Calculated properties

formula	symmetry	method	result	experiment
ordered Cs0.5Rb0.5SnBi	P3m1	r²SCAN+rVV10 shifted to the HSE06 gap	RI at 589 nm (polarization ⊥ c) 4.38; RI at 589 nm (along c) 3.20	-
BaFeSi4O10	P4/nmm	r²SCAN+U shifted to the HSE06 gap	RI at 589 nm (polarization ⊥ c) 1.63; RI at 589 nm (along c) 1.65	BaFeSi4O10 (gillespite, P4/ncc): refractive index = 1.621 (at 589 nm, in the basal plane), refractive index = 1.619 (at 589 nm, along c)
Cs2WSCl5	I4mm	r²SCAN+U+rVV10 shifted to the HSE06 gap	RI at 589 nm (polarization ⊥ c) 2.00; RI at 589 nm (along c) 2.45	-
Li2LaCeS4	P2/m	r²SCAN shifted to the HSE06 gap	refractive index n at 589 nm for polarisation normal to (100) 2.15; refractive index for 589 nm light polarised parallel to the b-axis 2.26; RI at 589 nm (along c) 2.26	-
MgMoF6	P-31c	r²SCAN+U shifted to the HSE06 gap	RI at 589 nm (polarization ⊥ c) 1.58; RI at 589 nm (along c) 1.60	-
Er2SiAt2	P-3m1	r²SCAN+rVV10 shifted to the HSE06 gap	RI at 589 nm (polarization ⊥ c) 2.05; RI at 589 nm (along c) 3.37	-
Na2SnS2F2	C2/m	r²SCAN shifted to the HSE06 gap	589 nm refractive index along an indicatrix axis inclined at 57° to a 1.78; refractive index (589 nm, 26° from c) 2.06; refractive index for 589 nm light polarised parallel to the b-axis 2.17	-
Tl2Mg(SeO3)2	R-3m	r²SCAN shifted to the HSE06 gap	RI at 589 nm (polarization ⊥ c) 2.18; RI at 589 nm (along c) 2.12	-
La5Tc2O12	C2/m	r²SCAN shifted to the HSE06 gap	refractive index (589 nm, 8° from c) 2.30; RI at 589 nm (vibration direction 4° from b) 2.65; 589 nm index of refraction with vibration direction approximately normal to (100) 2.74	-
RbPm2F7	Cmmm	r²SCAN shifted to the HSE06 gap	RI at 589 nm (along a) 1.46; refractive index for 589 nm light polarised parallel to the b-axis 1.46; RI at 589 nm (along c) 1.45	-
CsH3P2O6	P-1	r²SCAN shifted to the HSE06 gap	refractive index (589 nm, 25° from c) 1.56; RI at 589 nm (vibration direction 56° from b) 1.59; 589 nm refractive index along an indicatrix axis inclined at 32° to a 1.59	-
CsYCdTe3	Cmcm	r²SCAN+rVV10 shifted to the HSE06 gap	RI at 589 nm (along a) 2.87; refractive index for 589 nm light polarised parallel to the b-axis 2.63; RI at 589 nm (along c) 2.87	-
LiMgCrO4	Cmcm	r²SCAN+U shifted to the HSE06 gap	RI at 589 nm (along a) 1.91; refractive index for 589 nm light polarised parallel to the b-axis 2.06; RI at 589 nm (along c) 2.08	-
Li4FeVTe2O12	P1	r²SCAN+U shifted to the HSE06 gap	RI at 589 nm (vibration direction 34° from b) 2.31; 589 nm refractive index along an indicatrix axis inclined at 25° to a 2.33; refractive index (589 nm, 29° from c) 2.35	-
RbNpF6	R-3	r²SCAN shifted to the HSE06 gap	RI at 589 nm (polarization ⊥ c) 1.55; RI at 589 nm (along c) 1.58	-
BiMg2VO6	Pnma	r²SCAN shifted to the HSE06 gap with spin–orbit coupling	RI at 589 nm (along a) 2.03; refractive index for 589 nm light polarised parallel to the b-axis 2.12; RI at 589 nm (along c) 2.10	-